Calculated properties

compound; space group; theory; formation energy from the elements [eV/atom]
Sn5S2SeTe2; No. 166; PET-MAD-S 1.6 (machine-learned potential); -0.35